Computed values

We ran GGA-PBEsol on InAlBSb3 (Cm) (Cm order with 57% unlike pairs) and found that its D_calc is 5.395 g/cc, its average nearest-neighbor distance is 2.437 angstrom, its lattice parameter a is 7.358 angstrom, its lattice parameter b is 12.65 angstrom, its c-axis lattice parameter is 7.352 angstrom and its ∠(a, c) of the conventional cell is 111.3 °.
We ran r2SCAN meta-GGA on AlAs₅B₂Ga₂ (R3m, rhombohedral) (R3m atomic arrangement with 40% mixed pairs) and found that its atomic volume is 19.1 Å³/atom.
When ordered Cr₂In₀.₅Ga₀.₅ (P4/nmm, tetragonal) is calculated with PET-OMat-S (machine-learned potential), the lowest ω_opt(Γ) (< 0 if imaginary) is 58.26 cm⁻¹.
When HfNbSnS6 (P-31m) is calculated with HSE06+D3(BJ) (remark: doubtful: it includes the strain energy of another functional's geometry), the energy relative to the P312 ordering is -0.932 meV/atom.
We ran ωB97X on CdO₇Si₂Zr (C2, monoclinic) and found that its calculated minimum direct band gap is 10.70 eV.
When H₆NiPb (R-3m, rhombohedral) is calculated with GGA-PBEsol (remark: without LO-TO splitting), the highest Γ-point phonon frequency is 1938 cm⁻¹.
We ran r2SCAN meta-GGA on Al₂Fe₃Si (P-3m1, trigonal) and found that its atomic volume is 11.0 Å³/atom.
We ran GGA-PBEsol on Ag₄Ba₂Ge₃In (P-4m2, tetragonal) and found that its elastic tensor component C33 is 92.92 GPa, its elastic tensor component C44 is 34.82 GPa, its ν_H is 0.310, its aggregate compressional wave velocity V_P is 3.676 km s⁻¹, its isotropic aggregate V_S is 1.928 km s⁻¹ and its Debye characteristic temperature from elastic data is 225.6 K.
We ran r2SCAN meta-GGA on tungsten digermanide (P6₂22, hexagonal) (remark: doubtful: the average over energy may be far from the value at the Fermi level itself, and can even change the other way) and found that its density of states within about 0.2 eV of the Fermi energy is 0.243 states/eV per atom.
We ran PET-OMAD-S (machine-learned potential) on Ca₂GaTe₄ (P2₁/m, monoclinic) and found that its atomic volume is 29.5 Å³/atom.
We ran GGA-PBEsol on CuMn₂Pb (F-43m, cubic) and found that its magnetization M is 0.11 μB/atom.
When BaFeLaO₆Ta (Cm, monoclinic) (using the BaLaFeBiO₆ cell parameters) is calculated with HSE06 hybrid DFT, the highest spin moment of any atom is 3.698 μB.